DFT results

r2SCAN meta-GGA predicts that BaZn₂V₂O₈ (R3̄) has a per-atom electron population of the occupied O(2p) states of 5.0 and a mean energy of the filled oxygen 2p states measured from the valence band edge of -2.40 eV.
r2SCAN meta-GGA gives Ca₃LaB₂₄ (Cmmm) an unscreened Drude plasma frequency ħω_p of 3.13 eV, a lowest principal unscreened plasma frequency of 2.46 eV, an energy of the lowest-lying plasmon of 1.15 eV, an interband absorption onset energy of 2.18 eV, an optical transparency window width ΔE above the plasmon of 1.03 eV and a solar absorptance of an opaque sample of 68 %.
r2SCAN meta-GGA predicts that Co₄Pt₃ (I4/mmm) has a mean Bader effective charge QB of Co of 0.29 e and a mean Bader effective charge QB of Pt of -0.38 e.
r2SCAN + spin-orbit coupling gives C₆S₄I₄ (P1̄) a spin splitting ΔEVB of 0.00 meV, a valence-band linear Rashba/Dresselhaus spin-splitting coefficient of 0.00 eV Å, a spin splitting of the conduction band of 0.00 meV and a conduction-band spin-splitting coefficient α of 0.00 eV Å.